Simulation summary

Formula	Symmetry	Method	Result
Zn4Ag4Sc3	Immm, #71	DFT (r2SCAN)	mean Bader basin volume (Sc) 12.1 Å³; mean Bader basin volume (Ag) 21.5 Å³; mean Bader basin volume (Zn) 18.3 Å³
Pd4Hf3Ge2Si2	Immm, #71	DFT (r2SCAN)	interband ε2 (0.5 eV) 56; interband ε2 (0.75 eV) 36; interband ε2 (1 eV) 30; interband ε2 (1.25 eV) 24; interband ε2 (1.5 eV) 25; interband ε2 (2 eV) 20
Mo4NbHf	F-43m, #216	DFT (r2SCAN)	interband ε2 (3 eV) 26; interband ε2 (5 eV) 14
MoTaTi2	F-43m, #216	DFT (r2SCAN)	calculated band gap with spin-orbit coupling 0.00 eV